{"formula": "gaseous BHCl2", "case": "name: dichloroborane", "xc": "r2SCAN-D4//ωB97X-D3(BJ)", "remark": "not checked against measurements", "adiabatic electron affinity [eV]": 0.40, "vertical detachment energy (VDE) of the anion [eV]": 1.36}
{"formula": "bare W(110)", "case": "reaction Ru(C6H6)(chd) → C12H13Ru* + H* (by C-H scission; Ru(C6H6)(chd) = (benzene)(1,3-cyclohexadiene)ruthenium), 1.13 nm² cell, gas at 10 Pa", "xc": "transition-state theory on r2SCAN+rVV10", "remark": "this method missed its lab check on sticking probabilities; crowded by its periodic images; the adsorbed molecule has a nearly broken bond", "log10 of the site-normalised net rate (s⁻¹) at 150 °C, parallel reactions not considered": 0.4, "log10 of the site-normalised net rate (s⁻¹) at 250 °C, parallel reactions not considered": 2.8, "log10 of the site-normalised net rate (s⁻¹) at 350 °C, parallel reactions not considered": 3.9, "log10 of the site-normalised net rate (s⁻¹) at 450 °C, parallel reactions not considered": 4.1}
{"formula": "NiSi", "sg": "#62", "case": "vacancy-assisted Al migration, substitutional on the Si site, paired with a Si vacancy, b < a < c setting, chemical potentials limited by the elemental phases or spontaneous vacancy formation, competing compounds neglected", "xc": "PBEsol on r2SCAN geometries", "remark": "the same calculation in r2SCAN missed its lab check; an upper bound; diffusion in real samples may be far faster", "activation energy of diffusion with equilibrium vacancies, Ni-rich [eV]": 2.39, "activation energy of diffusion with equilibrium vacancies, Si-rich [eV]": 3.57}
{"formula": "Si-I", "case": "substitutional Cl, lowest formation energy configuration for each q", "xc": "DD-r2SCAN", "minimum principal component of the elastic dipole tensor, charge state +2, Fermi level at the valence band maximum (positive for expansion) [eV]": 4.3, "middle eigenvalue of the elastic dipole tensor, charge state +2, EF at the valence band maximum (positive for lattice expansion) [eV]": 7.9, "P1 in the +2 charge state for EF = Ev (elastic dipole principal values ordered P1 ≥ P2 ≥ P3, positive for dilatation of the crystal) [eV]": 8.6}
{"formula": "pristine Ru(0001)", "case": "C atom (bonded to 3 H and N; one of 3 alike) of intact adsorbed NMe3, at a coverage of 0.99/nm²", "xc": "r2SCAN on r2SCAN+rVV10 geometries", "ground-state Bader charge of C [e]": 0.26, "Bader charge on C in the core-hole state, including the charge of the hole [e]": -0.80, "Bader electrons gained by the adsorbate upon core-hole creation (overestimates the charge transfer)": 0.40}
{"formula": "gas-phase dissociation Hf(MeCp)(NMe2)3 → Hf(MeCp)(NMe2)2 + NMe2", "xc": "PBE0-D3(BJ)//ωB97X-D3(BJ)", "remark": "not checked against measurements", "D_0 [eV]": 3.73}
{"formula": "substitutional N at the O site in amorphous InGaZnO4 quenched at 3 K/ps", "case": "charge 0, with N bonded to Ga at 1.89 Å, Zn at 1.96 Å, In at 2.17 Å, In at 2.26 Å", "xc": "r2SCAN meta-GGA", "remark": "a learned potential made the glass", "net atomic charge of that N from Bader analysis [e]": -1.35}
{"formula": "O⁻ production by DEA to gas-phase RuO2Br2 with RuOBr2 as the neutral fragment", "xc": "r2SCAN-D4//ωB97X-D3(BJ)", "remark": "not checked against measurements; a ground state's spin is unsure", "thermodynamic threshold (T = 0 K) [eV]": 2.86}
{"formula": "(10-10) surface of AlN with one NH2 group bonded to each outermost aluminum and one hydrogen atom to each outermost nitrogen", "case": "band of the N-C stretch of CH3 bonded to N (mixed with the C-C stretch of CH3 bonded to C; the 2nd highest in wavenumber of 3 such; one mode per cell) at the reacting site after the step N-H* + Hf(NEtMe)4 → N-Hf(NEtMe)3* + HNEtMe, 0.9 nm² surface cell", "xc": "r2SCAN+rVV10", "remark": "noisy force constants; the product may have lower forms", "ω_harm [cm-1]": 1046}
{"formula": "F-43m InP host with sulfur incorporated at 3.7% of the phosphorus lattice positions (7.3×10²⁰ cm⁻³)", "case": "ordered doping with neutral centers, lattice parameters constrained to undoped r2SCAN+rVV10 values, excluding spin-orbit coupling", "xc": "LAK on r2SCAN geometries", "remark": "the same calculation in HSE06 missed its lab check", "Moss–Burstein shift from rigid-band filling of the pure host to the same electron concentration [eV]": 0.924, "Drude effective mass of the dopant-free host with as many conduction electrons, modelled with rigid bands [m_0]": 0.302, "unscreened Drude plasma frequency of the pure host with equivalent rigid-band electron doping [eV]": 1.82}
{"formula": "Heusler ScCu2In", "sg": "Fm-3m", "case": "averaged over orientations, single crystal with fully diffuse surfaces", "xc": "PBEsol + a Boltzmann size-effect model", "remark": "not checked against measurements; its bulk resistivity comes from a calculation that missed its lab check", "295 K resistivity of a 5 nm-thick film [μΩ·cm]": 27.3, "295 K resistivity of a 10 nm-thick film [μΩ·cm]": 20.7, "295 K resistivity of a 20 nm-thick film [μΩ·cm]": 17.3, "295 K resistivity of a 50 nm-thick film [μΩ·cm]": 15.2}
{"formula": "wurtzite GaN with Sc on 50% of the cation sites", "case": "(0001) film at +1% biaxial strain, one quasi-random Ga24Sc24N48 cell", "xc": "r2SCAN+rVV10", "remark": "not checked against measurements", "longitudinal acoustic velocity along c (open circuit) [km s⁻¹]": 6.57}
{"formula": "breakdown of Ir(CH2CHCH2)2(CH2CCH2) already adsorbed on iridium (211) into Ir(CH2CHCH2)2* and CH2CCH2*", "xc": "r2SCAN+rVV10//rev-vdW-DF2", "remark": "the same calculation in rev-vdW-DF2 missed its lab check", "activation energy (Ea) relative to the adsorbed reactant state [eV]": 0.07}
{"formula": "layered hexagonal GaN with buckling suppressed by constraint", "case": "epitaxially strained to the (0001) plane of the wurtzite phase at -2% biaxial strain", "xc": "DFT (PBEsol)", "remark": "not checked against measurements", "a lattice parameter [Å]": 3.119, "c lattice parameter [Å]": 5.307}
{"formula": "rock salt AlN with Er on 33.3% of the cation sites", "case": "stress-free, one quasi-random Al32Er16N48 cell", "xc": "HSE06 on r2SCAN+rVV10 geometries", "remark": "not checked against measurements; 4f levels left out", "valence band edge relative to the wurtzite VBM, with levels aligned at the anions [eV]": 0.79, "ΔEc relative to wurtzite (anion-aligned) [eV]": -0.42}
{"formula": "gaseous Ni(NMe2)", "case": "name: (dimethylamido)nickel", "xc": "ωB97M-V//ωB97X-D3(BJ)", "remark": "not checked against measurements; a ground state's spin is unsure", "adiabatic electron affinity [eV]": 0.78, "vertical detachment energy (VDE) of the anion [eV]": 0.86}
{"formula": "a-SiO2 with OH coverage of 4.1 nm⁻²", "case": "C atom (in C8H26N4Zr; bonded to 3 H and N; one of 8 alike) of reacted Zr(NMe2)4 (turned into C8H26N4Zr (with H2 from the slab, on O)), at a coverage of 0.69/nm²", "xc": "r2SCAN ΔSCF on r2SCAN+rVV10 geometries", "remark": "its lab check passed, but had no case like this; one small patch, and a learned potential made the glass; the surface is metastable, as it has a lower form; other products may be lower", "C 1s XPS peak position on a binding-energy scale zeroed at the adsorbate-free surface's vacuum level and calibrated with one measured line [eV]": 291.38}
{"formula": "gaseous InCl3(NH3)", "case": "name: amminetrichloroindium", "xc": "ωB97X-D3(BJ)", "zero-point energy correction [eV]": 1.147, "lowest harmonic wavenumber ν̃_min [cm-1]": 81, "harmonic wavenumber of the highest-frequency mode [cm-1]": 3610}
{"formula": "reaction Al(acac)(CH3)2* → Al(CH3)2* + acac* on Al-terminated RuAl(100)", "case": "acac: acetylacetonate", "xc": "rev-vdW-DF2", "remark": "DFT didn't follow the whole path", "TS Al···O distance (bond cleavage) [Å]": 3.31, "abs(ν_imag) at the TS, rigid slab [cm-1]": 94, "net Bader charge of the adsorbate at the transition state [e]": -0.89, "ΔZPE‡ (forward) [eV]": -0.05}
{"formula": "one Ta atom on free-standing pristine monolayer h-BN", "xc": "rev-vdW-DF2 on r2SCAN+rVV10 geometries", "remark": "not checked against measurements; assumes that the spin changes freely", "barrier to cross the sheet from its landing position [eV]": 3.43}
{"formula": "amorphous GaZnO_x (Ga/Zn = 1/5)", "case": "O atom (bonded to 1 Ga and 3 Zn; 3.15 Å from the defect) at interstitial H (charge +1; as a hydroxyl; nearest metals Ga at 2.3 Å, Zn at 2.6 Å, Ga at 2.7 Å, Zn at 2.9 Å and Zn at 3.1 Å)", "xc": "r2SCAN meta-GGA", "remark": "such values missed their lab check; a learned potential made the glass", "C_Q (e²qQ/h) of ¹⁷O [MHz]": 2.26, "EFG asymmetry parameter η": 0.56}
{"formula": "an isolated pair of neutral Sn and Hg atoms", "case": "lowest electronic state found, head-on collision, by centre-of-mass energy", "xc": "scalar-relativistic ωB97M-V", "remark": "not checked against measurements", "classical turning point at 1 eV [Å]": 2.245, "classical turning point at 3 eV [Å]": 2.066, "classical turning point at 10 eV [Å]": 1.817, "classical turning point at 30 eV [Å]": 1.566, "classical turning point at 100 eV [Å]": 1.286, "classical turning point at 300 eV [Å]": 1.027}
{"formula": "YGa2", "sg": "#191", "case": "r2SCAN-relaxed structure", "xc": "PBEsol + Boltzmann transport with a constant mean free path", "remark": "the same calculation in r2SCAN missed its lab check; the lattice has imaginary phonons at 295 K in one or more functionals", "nH(295 K) from the magnitude of the mean Hall coefficient [×10²² cm⁻³]": 5.12, "μH/λ at 295 K (mean free path λ in nm) [cm²/Vs]": 0.826}
{"formula": "the gas-phase dissociative electron attachment e⁻ + SbH → Sb⁻ + H", "xc": "CCSD(T)//ωB97X-D3(BJ)", "remark": "not checked against measurements", "thermodynamic threshold (T = 0 K) [eV]": 1.43}
{"formula": "CoSi2(111) without adsorbates, its outer trilayer consisting of one Co plane between two Si planes", "case": "Cl atom (bonded to In, and to Si of the surface; one of 2 alike) of intact adsorbed InCl3, at a coverage of 0.91/nm²", "xc": "PBEsol ΔSCF on r2SCAN+rVV10 geometries", "remark": "its lab check passed, but had no case like this; at best metastable, as a reacted form is lower", "Cl 2p3/2 core-electron binding energy (CEBE) from EF on a scale anchored to one measured line [eV]": 198.64}
{"formula": "wurtzite ZnO", "case": "complex formed by an O vacancy and a Zn vacancy, charge +1, spin 1/2, about C1 symmetry, nucleus: O with 4 Zn at 1.96 to 1.98 Å, 3.02 Å from the atom with the most spin", "xc": "r2SCAN on HSE06 geometries", "¹⁷O quadrupole coupling constant [MHz]": -0.59, "net spin within the atom's Voronoi cell [electrons]": 0.036}
{"formula": "gaseous SeH(OiPr)", "case": "name: hydrido(isopropoxo)selenium", "xc": "binary-encounter-Bethe (BEB) theory on Hartree-Fock orbitals with an ωB97M-V threshold", "remark": "not checked against measurements", "total ionisation cross section σ_ion for 10 eV electrons [Å²]": 0.217, "total ionisation cross section σ_ion for 12 eV electrons [Å²]": 0.680, "total ionisation cross section σ_ion for 15 eV electrons [Å²]": 1.83, "total ionisation cross section σ_ion for 20 eV electrons [Å²]": 4.72, "total ionisation cross section σ_ion for 30 eV electrons [Å²]": 9.04, "total ionisation cross section σ_ion for 50 eV electrons [Å²]": 12.7}
{"formula": "Co", "sg": "#194", "case": "suspended (0001)-oriented film, 0.4 nm in thickness,, 2-layer slab", "xc": "DFT (PBEsol)", "relaxed interlayer spacing d_1,2 (layers numbered from the top) [Å]": 1.887}
{"formula": "amorphous indium gallium zinc oxide with an atomic ratio of In:Ga:Zn = 1:1:2", "case": "Zn atom (bonded to 4 O; 3.95 Å from the defect) at interstitial H (charge -1; as H on metal; nearest metals In at 1.8 Å, In at 2.0 Å, In at 2.9 Å, Zn at 3.0 Å and Zn at 3.0 Å)", "xc": "HSE06 on r2SCAN geometries", "remark": "such values missed their lab check; a learned potential made the glass; usually not the lowest form at this charge; includes a lasting rearrangement of the glass", "⁶⁷Zn C_Q [MHz]": -23.5}
{"formula": "gas-phase reaction TaF3(OH)2 → TaF3(OH) + OH", "xc": "ωB97M(2)//PBE0-D3(BJ)", "remark": "not checked against measurements", "BDE_298 [kJ mol⁻¹]": 483.1}
{"formula": "the gas-phase dissociation FeBr(CO)2 → FeBr(CO) + CO", "xc": "ωB97M-V//ωB97X-D3(BJ)", "remark": "not checked against measurements; a ground state's spin is unsure", "D_0 [eV]": 0.75}
{"formula": "gas-phase dissociation GaBr3(NHMe2) → GaBr2(NHMe2) + Br", "xc": "ωB97M-V//ωB97X-D3(BJ)", "remark": "not checked against measurements", "D_0 [eV]": 3.81}